r2SCAN predicts that a Zn atom (bonded to 4 O; 3.14 Å from the defect) at interstitial H (charge -1; as a hydroxyl; nearest metals Zn at 2.4 Å, Zn at 2.6 Å, Zn at 2.6 Å, Zn at 2.6 Å and Zn at 2.7 Å) in amorphous Ga-Zn-O with Ga:Zn = 1:2 (remark: such values missed their lab check; a learned potential made the glass; metals trap two of the electrons, and in HSE06 such forms are almost never as stable as charge +1; includes a lasting rearrangement of the glass) has a quadrupole coupling C_Q of ⁶⁷Zn of 18.5 MHz and a field-gradient asymmetry η of 0.15.